Within G₀W₀@r²SCAN, Nb4ZnSe8 [F-43m] (start: r²SCAN, carriers: electrons) is found to have an electron mass by G0W0, in the lightest direction of 1.85 mₑ, an electron mass by G0W0, in the heaviest direction of 1.85 mₑ, an assured density-of-states mass of the electrons by G0W0 of 3.40 mₑ, a complexity factor of the electrons by G0W0 of 2.5 and an assured complexity factor of the electrons by G0W0 of 2.5.
Within G₀W₀@r²SCAN, TlYTe4 [I4/mcm] (start: r²SCAN, carriers: electrons) is found to have an electron mass by G0W0, in the lightest direction of 0.30 mₑ, an electron mass by G0W0, in the heaviest direction of 1.39 mₑ, an assured density-of-states mass of the electrons by G0W0 of 1.59 mₑ, a complexity factor of the electrons by G0W0 of 7.8 and an assured complexity factor of the electrons by G0W0 of 7.8.
Within G₀W₀@r²SCAN, Ga2ZnGeAs4 [I-42m] (start: r²SCAN, carriers: electrons) is found to have an electron mass by G0W0, in the lightest direction of 0.08 mₑ, an electron mass by G0W0, in the heaviest direction of 0.09 mₑ, an assured density-of-states mass of the electrons by G0W0 of 0.08 mₑ, a complexity factor of the electrons by G0W0 of 0.9 and an assured complexity factor of the electrons by G0W0 of 0.9.